Calculated properties

A small hole polaron in rhombohedral In1 Sc1 Se2 (R3m, #160) was studied in r2SCAN+rVV10 (remark: no self-trapped carrier was found), where its polaron self-trapping energy equals 0.00 eV.
Within r2SCAN meta-GGA, electron self-trapping in orthorhombic Ag1 F4 Na1 Zn1 (Imma, #74) (remark: no self-trapped carrier was found) is found to have a polaron self-trapping energy of 0.00 eV.